Calculated properties

compound	space group	case	functional	remark	result	observed
AgZnCsS2	No. 67	-	hybrid DFT (HSE06)	-	onset of strong absorption (10 per μm) 4.020 eV; reflectance at 589 nm 13.66 %; refractive index at 589 nm 2.172; extinction coefficient at 589 nm 0.000; refractive index at 193 nm 2.156; extinction coefficient at 193 nm 1.469	-
ordered ZnS0.75Te0.125Se0.125	No. 6	-	DFT (r2SCAN)	-	onset of strong absorption (10 per μm) 3.668 eV; reflectance at 589 nm 19.95 %; refractive index at 589 nm 2.614; extinction coefficient at 589 nm 0.035; refractive index at 193 nm 2.595; extinction coefficient at 193 nm 2.483	-
Sn2Ca6NF	No. 225	-	HSEsol+SOC	-	onset of strong absorption (10 per μm) 1.231 eV; reflectance at 589 nm 36.02 %; refractive index at 589 nm 3.509; extinction coefficient at 589 nm 1.267; refractive index at 193 nm 0.928; extinction coefficient at 193 nm 1.714	-
Al6AsP5	No. 146	-	hybrid DFT (HSE06)	-	onset of strong absorption (10 per μm) 4.076 eV; reflectance at 589 nm 23.62 %; refractive index at 589 nm 2.891; extinction coefficient at 589 nm 0.000; extinction coefficient at 193 nm 3.060	-
SnSbSe3	R-3	-	EV93	doubtful: the k-mesh, or the interpolation on it, may be too coarse	onset of strong absorption (10 per μm) 1.656 eV	-
lonsdaleite germanium	-	-	MGGAC	-	onset of strong absorption (10 per μm) 2.486 eV; reflectance at 589 nm 36.20 %; refractive index at 589 nm 4.016; extinction coefficient at 589 nm 0.134; refractive index at 193 nm 1.188; extinction coefficient at 193 nm 2.925	Ge (Fd-3m): refractive index 4 (rounded)
beta-magnesium molybdate	-	substitutional lead impurity at the molybdenum site (site 1 of 2), on 1 of 4 sublattice sites	DFT-PBEsol	-	onset of strong absorption (10 per μm) 3.542 eV; reflectance at 589 nm 14.30 %; refractive index at 589 nm 2.183; extinction coefficient at 589 nm 0.240; refractive index at 193 nm 2.073; extinction coefficient at 193 nm 0.862	-
K2TlCsS2	No. 31	-	WC	-	onset of strong absorption (10 per μm) 2.296 eV; reflectance at 589 nm 25.00 %; refractive index at 589 nm 2.990; extinction coefficient at 589 nm 0.159; refractive index at 193 nm 1.489; extinction coefficient at 193 nm 1.015	-
ordered GaTe0.25Se0.25S0.5	No. 8	-	rev-vdW-DF2	-	onset of strong absorption (10 per μm) 2.533 eV; reflectance at 589 nm 30.52 %; refractive index at 589 nm 3.458; extinction coefficient at 589 nm 0.185; refractive index at 193 nm 1.543; extinction coefficient at 193 nm 2.305	-
SnBa4S5	No. 87	-	TASK	-	onset of strong absorption (10 per μm) 2.344 eV; refractive index at 589 nm 2.548; refractive index at 193 nm 1.651; extinction coefficient at 193 nm 0.672	-
ordered LiCu3Zr0.5Ti0.5Te4	No. 216	-	MS-B86bl	-	onset of strong absorption (10 per μm) 1.804 eV; reflectance at 589 nm 38.98 %; refractive index at 589 nm 3.900; extinction coefficient at 589 nm 1.248; refractive index at 193 nm 2.040; extinction coefficient at 193 nm 1.893	-
ordered Cd0.2Mg0.2Zn0.6O	No. 1	-	Hartree-Fock	-	onset of strong absorption (10 per μm) 10.86 eV; reflectance at 589 nm 4.394 %; refractive index at 589 nm 1.530; extinction coefficient at 589 nm 0.000; refractive index at 193 nm 1.590; extinction coefficient at 193 nm 0.000	-
ordered Zn0.375Cd0.625Se0.125Te0.875	No. 25	-	M08-SO	-	onset of strong absorption (10 per μm) 3.698 eV; reflectance at 589 nm 19.16 %; refractive index at 589 nm 2.557	-
wurtzite gallium nitride	No. 186	substitutional scandium impurity at the gallium site, on 1 of 18 sublattice sites	DFT (r2SCAN)	-	onset of strong absorption (10 per μm) 3.900 eV; reflectance at 589 nm 17.56 %; refractive index at 589 nm 2.442; extinction coefficient at 589 nm 0.000; refractive index at 193 nm 2.764	-
AgGaP2Se4S2	C2	-	HSE06+D3	-	onset of strong absorption (10 per μm) 3.254 eV; reflectance at 589 nm 23.71 %; refractive index at 589 nm 2.898; extinction coefficient at 589 nm 0.021; refractive index at 193 nm 2.568; extinction coefficient at 193 nm 1.872	-
tetragonal yttrium tantalate	No. 88	-	hybrid DFT (HSE06)	-	onset of strong absorption (10 per μm) 6.503 eV; reflectance at 589 nm 11.31 %; refractive index at 589 nm 2.013; extinction coefficient at 589 nm 0.000; refractive index at 193 nm 2.700; extinction coefficient at 193 nm 0.102	-